Computed values

We ran Boltzmann equation in r²SCAN+U+rVV10 on Br6 Cr1 Sc1 in #163 and found that its relative contribution of phonon coherences to the lattice thermal conductivity at 300 K (BTE, r2SCAN+U) is 6.00 % and its mean relative phonon linewidth at 300 K (dispersion-corrected r2SCAN+U) is 1.7 %.
When Ni1 O3 Te1 in #62 is calculated with Boltzmann equation in r²SCAN+U, the relative contribution of phonon coherences to the lattice thermal conductivity at 300 K (BTE, r2SCAN+U) is 8.16 % and the average phonon linewidth-to-frequency ratio at 300 K from the Boltzmann transport equation with r2SCAN+U is 2.51 %.
When Ca2 O8 Ti3 in #12 is calculated with Boltzmann equation in r²SCAN+U+rVV10, the relative contribution of phonon coherences to the lattice thermal conductivity at 300 K (BTE, r2SCAN+U) is 12.51 %, the lowest directional κ$_L$ at 300 K (r2SCAN+U, phonon BTE) is 4.75 W/(m K), the ratio of κ$_{ph}$ along the most conductive direction to that along the least conductive (300 K, Boltzmann equation, r²SCAN+U) is 1.28, the average phonon linewidth-to-frequency ratio at 300 K from the Boltzmann transport equation with r2SCAN+U is 4.24 % and the average κ$_L$ at 300 K (r2SCAN+U+vdW) is 5.3 W/(m K).
We ran Boltzmann equation in r²SCAN+U on alpha-FeSO$_4$ in #63 and found that its relative contribution of phonon coherences to the lattice thermal conductivity at 300 K (BTE, r2SCAN+U) is 5.03 % and its average phonon linewidth-to-frequency ratio at 300 K from the Boltzmann transport equation with r2SCAN+U is 2.12 %.
We ran Boltzmann equation in r²SCAN+U+rVV10 on O8 Si2 V3 in #64 and found that its relative contribution of phonon coherences to the lattice thermal conductivity at 300 K (BTE, r2SCAN+U) is 4.00 % and its average phonon linewidth-to-frequency ratio at 300 K from the Boltzmann transport equation with r2SCAN+U is 0.90 %.
We ran Boltzmann equation in r²SCAN+U on schafarzikite-type MnSb$_2$O$_4$ and found that its relative contribution of phonon coherences to the lattice thermal conductivity at 300 K (BTE, r2SCAN+U) is 13.70 % and its average phonon linewidth-to-frequency ratio at 300 K from the Boltzmann transport equation with r2SCAN+U is 2.51 %.
When O4 Sn1 V1 in #65 is calculated with Boltzmann equation in r²SCAN+U, the relative contribution of phonon coherences to the lattice thermal conductivity at 300 K (BTE, r2SCAN+U) is 1.94 % and the average phonon linewidth-to-frequency ratio at 300 K from the Boltzmann transport equation with r2SCAN+U is 1.69 %.
We ran Boltzmann equation in r²SCAN+U on MgNiP4O12 in C2/c and found that its relative contribution of phonon coherences to the lattice thermal conductivity at 300 K (BTE, r2SCAN+U) is 17.85 % and its average phonon linewidth-to-frequency ratio at 300 K from the Boltzmann transport equation with r2SCAN+U is 2.36 %.
We ran Boltzmann equation in r²SCAN+U on Ni1 O3 Ti1 in #161 and found that its relative contribution of phonon coherences to the lattice thermal conductivity at 300 K (BTE, r2SCAN+U) is 3.00 % and its average phonon linewidth-to-frequency ratio at 300 K from the Boltzmann transport equation with r2SCAN+U is 1.60 %.
We ran Boltzmann equation in r²SCAN+U on delafossite CuGaO$_2$ in #166 and found that its relative contribution of phonon coherences to the lattice thermal conductivity at 300 K (BTE, r2SCAN+U) is 0.53 %, its ratio of κ$_{ph}$ along the most conductive direction to that along the least conductive (300 K, Boltzmann equation, r²SCAN+U) is 1.70, its lowest directional κ$_L$ at 300 K (r2SCAN+U, phonon BTE) is 23.45 W/(m K), its average phonon linewidth-to-frequency ratio at 300 K from the Boltzmann transport equation with r2SCAN+U is 1.86 % and its r2SCAN+U direction-averaged lattice thermal conductivity κ$_L$ at 300 K is 28.96 W/(m K).
When Ba2 Ca1 F14 Rh1 V2 in #15 is calculated with Boltzmann equation in r²SCAN+U, the relative contribution of phonon coherences to the lattice thermal conductivity at 300 K (BTE, r2SCAN+U) is 35.99 % and the mode-averaged phonon linewidth normalized by frequency at 300 K in r2SCAN with a Hubbard U correction is 4.4 %.
We ran Boltzmann equation in r²SCAN+U on perovskite YTiO3 in Pnma and found that its relative contribution of phonon coherences to the lattice thermal conductivity at 300 K (BTE, r2SCAN+U) is 8.68 % and its mode-averaged phonon linewidth normalized by frequency at 300 K in r2SCAN with a Hubbard U correction is 2.0 %.